Computed values

formula  symmetry  theory  EPC constant λ calculated with r2SCAN
ScAu₂  I4/mmm, #139  linear response in r²SCAN  0.18
Pd₂AgCd  I4/mmm, #139  linear response in r²SCAN  0.09
Pt2PbBi  P-6m2  linear response in r²SCAN  0.51
Th2RhAu  P21/m  linear response in r²SCAN  0.48
Li2HgPb  Fm-3m  linear response in r²SCAN  1.00